Simulation summary

With DFT-r2SCAN, we obtain for Sr2Pd2SiP in P-6m2 (wavelength: 633, thickness: 10) a minimum plasma energy over polarizations of 0.44 eV, a width of the transparency window above the lowest plasmon of 0.00 eV, a reflectance R at λ = 633 nm of 59 %, a −ε′/ε″ (633 nm) of 0.62, a L* of 80 and a CIELAB red–green component of 0.00.
With r2SCAN+rVV10, we obtain for CsCu₂S₂ in Imm2, no. 44 a minimum plasma energy over polarizations of 0.33 eV, a solar absorptance αs (flat surface) of 75 %, a −ε′/ε″ (633 nm) of 0.00 and a reflectance R at λ = 633 nm of 15 %.
Calculations on BeOOsRu in P3m1, no. 156 (wavelength: 633, thickness: 10) with DFT-r2SCAN yield a minimum plasma energy over polarizations of 0.00 eV, an intermediate-to-maximum principal plasma frequency ratio of 1, a reflectance R at λ = 633 nm of 52 %, a −ε′/ε″ (633 nm) of 0.00, a L* of 79 and a CIELAB red–green component of -1.
Calculations on Cu₂GaSr in R3̄m, no. 166 (wavelength: 497, thickness: 10) with DFT-r2SCAN yield a minimum plasma energy over polarizations of 2.47 eV, an intermediate-to-maximum principal plasma frequency ratio of 1, a width of the transparency window above the lowest plasmon of 0.00 eV, a reflectance R at λ = 497 nm of 53 %, a −ε′/ε″ (497 nm) of 0.64 and a L* of 81.